Calculated properties

## α-gold monoselenide, r2SCAN structure, axes b < c < a
LAK results
remark: without dispersion, so weakly bound layers or chains may lie too far apart; its Fermi surface is small, so slight doping could change this greatly
ρλ (constant λ, from direction-averaged σ): 156 ×10⁻¹⁶ Ω m²

## orthorhombic CaPdSn in Pnma, r2SCAN structure, axes b < a < c
DFT-PBEsol results
(ρ₀λ)_a, constant mean free path: 27.6 ×10⁻¹⁶ Ω m²
ρλ along the b axis at constant λ: 17.3 ×10⁻¹⁶ Ω m²
ρ₀λ product along c (constant mean free path approximation): 16.8 ×10⁻¹⁶ Ω m²
ρλ (constant λ, from direction-averaged σ): 19.5 ×10⁻¹⁶ Ω m²

## L12 NbRh3, r2SCAN structure
DFT-PBEsol results
ρ₀λ product (constant mean free path approximation): 9.30 ×10⁻¹⁶ Ω m²

## orthorhombic LuNiSi2 in Cmcm, r2SCAN structure, axes a < c < b
LAK results
(ρ₀λ)_a, constant mean free path: 13.0 ×10⁻¹⁶ Ω m²
ρλ along the b axis at constant λ: 19.7 ×10⁻¹⁶ Ω m²
ρ₀λ product along c (constant mean free path approximation): 12.0 ×10⁻¹⁶ Ω m²
ρλ (constant λ, from direction-averaged σ): 14.2 ×10⁻¹⁶ Ω m²

## orthorhombic W2NiB2 in Immm, r2SCAN structure, axes a < b < c
LAK results
(ρ₀λ)_a, constant mean free path: 17.9 ×10⁻¹⁶ Ω m²
ρλ along the b axis at constant λ: 17.8 ×10⁻¹⁶ Ω m²
ρ₀λ product along c (constant mean free path approximation): 18.3 ×10⁻¹⁶ Ω m²
ρλ (constant λ, from direction-averaged σ): 18.0 ×10⁻¹⁶ Ω m²

## titanium carbosilicide MAX phase, r2SCAN structure
LAK results
(ρ₀λ)_a, constant mean free path: 15.3 ×10⁻¹⁶ Ω m²
ρ₀λ product along c (constant mean free path approximation): 14.0 ×10⁻¹⁶ Ω m²
ρλ (constant λ, from direction-averaged σ): 14.8 ×10⁻¹⁶ Ω m²

## KHg2-type SrAl2, r2SCAN structure, axes a < c < b
hybrid DFT (HSE06) results
(ρ₀λ)_a, constant mean free path: 38.5 ×10⁻¹⁶ Ω m²
ρλ along the b axis at constant λ: 88.5 ×10⁻¹⁶ Ω m²
ρ₀λ product along c (constant mean free path approximation): 83.5 ×10⁻¹⁶ Ω m²
ρλ (constant λ, from direction-averaged σ): 61.0 ×10⁻¹⁶ Ω m²

## hexagonal ScAuGe in P6_3mc, r2SCAN structure
LAK results
(ρ₀λ)_a, constant mean free path: 144 ×10⁻¹⁶ Ω m²
ρ₀λ product along c (constant mean free path approximation): 159 ×10⁻¹⁶ Ω m²
ρλ (constant λ, from direction-averaged σ): 149 ×10⁻¹⁶ Ω m²

## B2 MgAg
hybrid DFT (HSE06) results
remark: not checked against measurements
ρ₀λ product (constant mean free path approximation): 9.17 ×10⁻¹⁶ Ω m²

## Pd15P2 in R-3, r2SCAN structure
LAK results
(ρ₀λ)_a, constant mean free path: 22.4 ×10⁻¹⁶ Ω m²
ρ₀λ product along c (constant mean free path approximation): 25.0 ×10⁻¹⁶ Ω m²
ρλ (constant λ, from direction-averaged σ): 23.2 ×10⁻¹⁶ Ω m²

## hexagonal Nb3S4 in P6_3/m, r2SCAN structure
DFT (r2SCAN) results
(ρ₀λ)_a, constant mean free path: 103 ×10⁻¹⁶ Ω m²
ρ₀λ product along c (constant mean free path approximation): 18.4 ×10⁻¹⁶ Ω m²
ρλ (constant λ, from direction-averaged σ): 40.6 ×10⁻¹⁶ Ω m²

## D022-TiGa3 in I4/mmm
DFT (r2SCAN) results
remark: not checked against measurements
(ρ₀λ)_a, constant mean free path: 14.0 ×10⁻¹⁶ Ω m²
ρ₀λ product along c (constant mean free path approximation): 15.1 ×10⁻¹⁶ Ω m²
ρλ averaged over directions at constant λ: 14.3 ×10⁻¹⁶ Ω m²